{"compound": "elementary step CO2* → CO* + O* on CO-precovered Ru(10-15) (8.9 CO/nm²)", "system": "simulation cell of 1.35 nm² in the surface plane", "method": "harmonic transition-state theory on RPBE//rev-vdW-DF2", "remark": "the layer rearranges into a higher form than its reference, and a lower one may exist; the search may have missed a lower arrangement of the layer; the reactant is unbound in this method, so this means little", "lg(k_fwd/s⁻¹) at 200 °C": 6.1, "lg(k_fwd/s⁻¹) at 300 °C": 7.3, "lg(k_fwd/s⁻¹) at 400 °C": 8.2}
{"compound": "silicon-assisted abstraction RhCl(CO)2* + Si* → Rh(CO)2* + SiCl* on Rh(211) precovered with 3.7 Si per nm²", "system": "simulation cell of 1.07 nm² in the surface plane", "method": "harmonic transition-state theory on optB88-vdW//rev-vdW-DF2", "remark": "the same calculation in rev-vdW-DF2 missed its lab check on clean surfaces' barriers; a bond is so stretched that an adsorbate may be little more than its pieces; a ligand is bound by another atom than usual; an adsorbed state may be short-lived; it may split as it lands; may be too fast, as any rise to the separated fragments isn't counted", "log10 of the forward rate constant in s⁻¹ at 200 °C, per site at unit coverages": 7.1, "log10 of the forward rate constant in s⁻¹ at 300 °C, per site at unit coverages": 8.1, "log10 of the forward rate constant in s⁻¹ at 400 °C, per site at unit coverages": 8.8}